Task: estimate the PBEsol result for Mg3AlGaO6 (space group R3m, No. 160).
Answer: incompressibility 155 GPa

Task: estimate the PET-OMAD-S+D3(BJ) (machine-learned potential) result for CuAu3I4 (space group P-43m, No. 215).
Answer: incompressibility 55 GPa

Q: What does PBEsol give for ordered Zr0.5Ti0.5NbN2 (space group Pmmm, No. 47)?
A: The incompressibility is 305 GPa.

Task: estimate the PBEsol result for TiMoRu3Ni3 (space group P4mm, No. 99).
Answer: incompressibility 260 GPa

Task: estimate the PET-MAD-S 1.6 (machine-learned potential) result for ordered Cd0.25Hg0.75S0.75Te0.25 (space group R3m, No. 160).
Answer: incompressibility 49 GPa

Task: estimate the SevenNet-0 (machine-learned potential) result for ScHfSnN (space group P-6m2, No. 187).
Answer: incompressibility 141 GPa

Q: What does PBEsol give for HfIr2Ga (space group I4/mmm, No. 139)?
A: The incompressibility is 239 GPa.

Task: estimate the PBEsol result for W2IrNi (space group P4/mmm, No. 123).
Answer: incompressibility 319 GPa

Task: estimate the PBEsol result for chalcopyrite MgGeAs2.
Answer: incompressibility 57 GPa

Q: What does PBEsol give for V4FeCo5Al2 (space group I4/mmm)?
A: The incompressibility is 211 GPa.

Task: estimate the PET-MAD-S 1.6 (machine-learned potential) result for LiYSe2 (space group P3m1, No. 156).
Answer: incompressibility 38 GPa

Q: What does PET-OMat-S+D3(BJ) (machine-learned potential) give for ordered BaSe0.8Te0.2 (space group Immm, No. 71)?
A: The incompressibility is 36 GPa.